lanthanum iridium gallium silicide LaIr$_2$GaSi (P4/nmm, no. 129); DFT (r2SCAN); average net Bader charge per La atom: 1.63 e; average net Bader charge per Ir atom: -1.50 e; average net Bader charge per Ga atom: 0.39 e; average net Bader charge per Si atom: 0.98 e
MgZn (Cmmm); DFT (r2SCAN); average net Bader charge per Mg atom: 1.52 e; average net Bader charge per Zn atom: -1.52 e
scandium iridium gallium silicide Sc$_2$Ir$_4$GaSi$_3$ (P$\bar{4}$m2, no. 115); DFT (r2SCAN); average net Bader charge per Sc atom: 1.71 e; average net Bader charge per Ir atom: -1.98 e; average net Bader charge per Ga atom: 0.58 e; average net Bader charge per Si atom: 1.30 e
La-Pd compound La$_2$Pd$_3$ (Cmce, no. 64); DFT (r2SCAN); average net Bader charge per La atom: 1.39 e; average net Bader charge per Pd atom: -0.92 e
Mg-Hf-Ir compound MgHf$_2$Ir$_3$ (P4/mmm, no. 123); DFT (r2SCAN); average net Bader charge per Mg atom: 1.62 e; average net Bader charge per Hf atom: 1.81 e; average net Bader charge per Ir atom: -1.74 e
Yb4MgPd (F-43m); DFT (r2SCAN); average net Bader charge per Yb atom: 0.80 e; average net Bader charge per Mg atom: -0.94 e; average net Bader charge per Pd atom: -2.24 e
barium calcium nickel silicide BaCaNi$_4$Si$_2$ (P$\bar{6}$m2, no. 187); DFT (r2SCAN); average net Bader charge per Ba atom: 1.15 e; average net Bader charge per Ca atom: 1.40 e; average net Bader charge per Ni atom: -0.56 e; average net Bader charge per Si atom: -0.15 e
La5Sn3 (P63/mcm); DFT (r2SCAN); average net Bader charge per La atom: 1.19 e; average net Bader charge per Sn atom: -1.97 e
Ba-Ca-Mg-Ag compound BaCaMg$_2$Ag$_4$ (R$\bar{3}$m, no. 166); DFT (r2SCAN); average net Bader charge per Ba atom: 1.20 e; average net Bader charge per Ca atom: 1.38 e; average net Bader charge per Mg atom: 1.36 e; average net Bader charge per Ag atom: -1.33 e
CaPd8Ga4 (I4/mmm); DFT (r2SCAN); average net Bader charge per Ca atom: 1.44 e; average net Bader charge per Pd atom: -0.42 e; average net Bader charge per Ga atom: 0.48 e
AuAsTe2 (P4/mmm); r2SCAN+rVV10; average net Bader charge per Au atom: -0.24 e; average net Bader charge per As atom: -0.07 e; average net Bader charge per Te atom: 0.16 e
HoRe2 (P63/mmc); DFT (r2SCAN); average net Bader charge per Ho atom: 1.51 e; average net Bader charge per Re atom: -0.75 e